tetragonal SrLaRh₂N₂ (P4̄m2), neutral Nᵢ, 24 atoms per supercell; GGA-PBEsol; D(E) averaged from about 0.4 eV below to about 0.4 eV above EF: 0.459 states/eV per atom
tetragonal RbK₂H₂F (I4/mmm); DFT-LDA (remark: doubtful: it includes the strain energy of another functional's geometry); ΔEf: -1.26 eV per atom
tetragonal Pd₈Zn₂Se (P4/mmm), neutral V_Se, 44 atoms per supercell; r²SCAN+D3(BJ)-ATM; D(E) averaged from about 0.4 eV below to about 0.4 eV above EF: 0.721 states/eV per atom
orthorhombic CsNa₂H₂F (Immm), neutral V_F, 30 atoms per supercell, pure elements as reference; HSE (remark: doubtful: it includes the strain energy of another functional's geometry); defect formation energy: 6.19 eV
tetragonal HfPd₉Zn₂ (P4/mmm), Fe_Pd (site 3 of 4), 1/18 substitution; MACE-MPA-0 (machine-learned potential); energy of substitution: 0.10 eV
monoclinic Ba₄SnSi₂Ge₉ (Cm); GGA-PBEsol; mass density: 6.031 g/cm³; average nearest-neighbor distance: 2.745 Å; a-axis length: 10.84 Å; lattice parameter b: 10.95 Å; unit cell dimension c: 8.367 Å; β angle of the conventional unit cell: 130.2 deg
trigonal CsK₂ScP₂O₈ (P3̄m1), Ca_K, 1/4 substitution; r²SCAN+D3(BJ)-ATM (remark: doubtful); net magnetic moment of the simulation cell (spin only): 1 μB
hexagonal Hf₂Mn₃Ge (101̄0) (P6₃/mmc), d_slab = 8.5 Å; HSE; total magnetic moment per atom: 1.54 Bohr magnetons per atom
trigonal Ca₂In₂S₅ (P3̄m1), freestanding sheet, 1L; rSCAN; effective mass of electrons: 0.22 m0
monoclinic Rb₅H₃Cl₂ (010) (C2/m), d_slab = 4.3 Å; HSE12s (remark: doubtful: the cells may differ in a second way, such as a distortion that only some of them made, so their differences needn't come from the stated change); calculated VBM–CBM gap: 3.67 eV
cubic PtBiSb (001) (P2₁3), d_slab = 13.2 Å; GAM; D(E) averaged from about 0.2 eV below to about 0.2 eV above EF: 0.381 states/eV per atom
RuZn₃, (100) slab, ≈7-Å-thick layer; r²SCAN; D(E) averaged from about 0.2 eV below to about 0.2 eV above EF: 0.607 states/eV per atom
orthorhombic Ca₅Ga₂Al (Fmmm), neutral V_Ca (14-fold site), 32 atoms per supercell, pure elements as reference; SevenNet-l3i5 (machine-learned potential); defect formation energy: 1.41 eV
trigonal Zr₆Bi₂As (P31m); r²SCAN+SOC; D(E) averaged from about 0.4 eV below to about 0.4 eV above EF: 0.763 states/eV per atom
Pd7BiAs2 (Fmmm), Ag substituting for Pd (4-fold site), 1 in 21; r²SCAN; energy of substitution: 0.99 eV
hexagonal Hf₆PdIn₂ (P6̄2m), neutral In_Hf (13-fold site), 27 atoms per supercell; r²SCAN; D(E) averaged from about 0.4 eV below to about 0.4 eV above EF: 0.744 states/eV per atom
NiO2 (P63mc); r²SCAN+rVV10; calculated min. direct gap: 1.520 eV
Ni₅Ge, (100) slab, approximately 11 Å thick, with Pd on the outermost Ni sites; DFT-LDA; D(E) averaged from about 0.2 eV below to about 0.2 eV above EF: 1.336 states/eV per atom; electron spin polarization in an energy window around EF: -7.46 %; largest on-site spin moment: 0.068 μB
rhombohedral MgY₃Zn₄ (R3̄m), neutral Y_Zn (14-fold site), 32 atoms per supercell, pure elements as reference; BEEF-vdW (remark: doubtful: it includes the strain energy of another functional's geometry); defect formation energy: 2.02 eV
AlB2-type ZrB2 (P6/mmm), Co substituting for Zr, 1 in 8; SevenNet-0 (machine-learned potential); energy of substitution: 3.67 eV
TaAs2, (101) film, about 10 Å thick; r²SCAN; calculated VBM–CBM gap: 0.00 eV
tetragonal Mn₂IrCo₂NiGa₂ (P4̄m2); MACE-MPA-0 (machine-learned potential); average volume per atom: 12.7 A^3/atom
PdTl2Cl6 (Fm-3m); HSE; calculated VBM–CBM gap: 2.28 eV
trigonal SrRuFeO₆ (P312), Os_Fe, 1/6 substitution; GGA-PBEsol (remark: doubtful: a reported test of magnetic order or of stability may not show what is said of it); net magnetic moment of the simulation cell (spin only): 0.191 μB
EuCoGe3 (I4mm), (100) surface, 6.4 Å film; HSE (remark: doubtful: it includes the strain energy of another functional's geometry); E_surf: 0.76 J/m²
triclinic Mg₂Pb₂Se₃Te (010) (P1), d_slab = 8.3 Å; HSE; average nearest-neighbor distance: 2.663 Å; geometric slab thickness excluding atomic radii: 7.032 Å; shortest interatomic distance: 2.470 Å
CdHg2Zn2Se5 (R3m), (11-20) surface, 4.2 Å film; GGA-PBEsol; E_surf: 0.22 J/m²
Ni3Sn2Sb2 (Cm), (010) surface, 6.0 Å film; r²SCAN+rVV10; calculated VBM–CBM gap: 0.00 eV
CaMgSc4O8 (R3m), Ti substituting for Sc (4-fold site), 1 in 16; PBEsol+U; net magnetic moment of the simulation cell (spin only): 1 μB; largest on-site spin moment: 0.809 μB
monoclinic NbVC (010) (C2/m), d_slab = 9.0 Å; r²SCAN; E_surf: 3.07 J/m²
SrCaGeS4 (Fdd2); PET-OMat-S (machine-learned potential); ΔEf: -1.38 eV per atom
monoclinic GeS₂ (P2₁/c); PBEsol+D3(BJ) (remark: doubtful); hole eff. mass (directional harmonic avg.): 0.768 m0